First-principles data

We ran PBEsol ΔSCF on r²SCAN geometries on a Pt atom (bonded to 1 F at 2.24 Å and 9 Pt at 2.65 to 3.02 Å; bonded to the added F; 0.3 Å into the electrode from the electrode's outer plane) at interstitial F (1.9 Å into the monoclinic HfO2(010) from the electrode's outer plane) in a stack of Pt(111)/monoclinic HfO2(010)/Pt(111) stack (remark: atoms' shifts narrowly missed their lab check; one small model of the interface) and found that its Pt 4f BE shift vs. the same atom without the defect is 0.10 eV, its Pt 4f binding-energy shift excluding final-state screening, vs. the same atom with no defect is 0.38 eV and its final-state (screening) contribution to the Pt 4f binding energy shift relative to the same atom in the defect-free structure is -0.28 eV.